According to HISS, neutral interstitial H in PtAu3 [C2/m, #12] (calculated in a cell of 32 atoms) has a density of states within about 0.4 eV of the Fermi level of 0.192 states/eV per atom.
At the AM05 level, a Pb dopant on an Al site in MoSi2-type Au2Al [I4/mmm, #139] (sublattice concentration 1/9) shows a density of states within about 0.4 eV of the Fermi level of 0.281 states/eV per atom.
At the PBEsol level, a neutral Ga monovacancy (6-fold site) in In3Ga3Se8 [R-3m, #166] (calculated in a cell of 28 atoms) shows a density of states within about 0.4 eV of the Fermi level of 0.116 states/eV per atom.
At the LDA level, a P dopant on a Se site in 2H-NbSe2 [P63/mmc, #194] (sublattice concentration 1/16) (remark: doubtful: the cells may differ in a second way, such as a distortion that only some of them made, so their differences needn't come from the stated change) shows a density of states within about 0.4 eV of the Fermi level of 0.585 states/eV per atom.